Computed values

at 0 K, r2SCAN+rVV10 run on orthorhombic La4O4Se3 (space group Amm2, orthorhombic) finished: maximum clamped Pockels coefficient r^S = 10.77 pm/V, max. n³r^S = 324.1 pm/V, best-direction ratio of clamped n³r to the dielectric constant along the field = 25.35 pm/V
at 0 K, r2SCAN+rVV10 run on tetragonal Al2GeSe (space group I-42d, tetragonal) finished: maximum clamped Pockels coefficient r^S = 2.39 pm/V, max. n³r^S = 66.4 pm/V, best-direction ratio of clamped n³r to the dielectric constant along the field = 5.49 pm/V
at 0 K, r2SCAN run on LiNbO3-type MgSnO3 finished: maximum clamped Pockels coefficient r^S = 2.39 pm/V, max. n³r^S = 17.3 pm/V, best-direction ratio of clamped n³r to the dielectric constant along the field = 1.43 pm/V
at 0 K, r2SCAN run on tetragonal CaCdW2O8 (space group I-4, tetragonal) finished: maximum clamped Pockels coefficient r^S = 0.50 pm/V, maximum clamped n³r/ε (ε along the applied field) = 0.31 pm/V, clamped n³r along the optimal direction = 3.86 pm/V
at 0 K, r2SCAN run on rhombohedral Li7TaO6 (space group R3, rhombohedral) finished: maximum clamped Pockels coefficient r^S = 0.97 pm/V, maximum clamped n³r/ε (ε along the applied field) = 0.48 pm/V, clamped n³r along the optimal direction = 5.6 pm/V
at 0 K, r2SCAN run on defect chalcopyrite CdGa2Se4 (space group I-4, tetragonal) finished: maximum clamped Pockels coefficient r^S = 4.51 pm/V, maximum clamped n³r/ε (ε along the applied field) = 7.68 pm/V, clamped n³r along the optimal direction = 75.4 pm/V
at 0 K, r2SCAN run on monoclinic Ga2Se3 finished: maximum clamped Pockels coefficient r^S = 8.13 pm/V, maximum clamped n³r/ε (ε along the applied field) = 13.41 pm/V, clamped n³r along the optimal direction = 155.3 pm/V
at 0 K, r2SCAN run on trigonal CaBeO2 (space group P3_121, trigonal) finished: maximum clamped Pockels coefficient r^S = 1.41 pm/V, maximum clamped n³r/ε (ε along the applied field) = 0.82 pm/V, clamped n³r along the optimal direction = 8.09 pm/V
at 0 K, r2SCAN run on tetragonal KSmMo2O8 (space group I-4, tetragonal) finished: maximum clamped Pockels coefficient r^S = 2.85 pm/V, maximum clamped n³r/ε (ε along the applied field) = 1.84 pm/V, clamped n³r along the optimal direction = 20.9 pm/V
at 0 K, r2SCAN run on tetragonal MgGeAs2 (space group I-42d, tetragonal) finished: maximum clamped Pockels coefficient r^S = 4.88 pm/V, best-direction ratio of clamped n³r to the dielectric constant along the field = 12.77 pm/V, max. n³r^S = 154.3 pm/V
at 0 K, r2SCAN run on chalcopyrite BeGeAs2 finished: maximum clamped Pockels coefficient r^S = 1.61 pm/V, best-direction ratio of clamped n³r to the dielectric constant along the field = 4.91 pm/V, max. n³r^S = 60.2 pm/V
at 0 K, r2SCAN+rVV10 run on ZnAlON (space group Pmc21) finished: maximum clamped Pockels coefficient r^S = 2.17 pm/V, max. n³r^S = 19.3 pm/V, best-direction ratio of clamped n³r to the dielectric constant along the field = 2.24 pm/V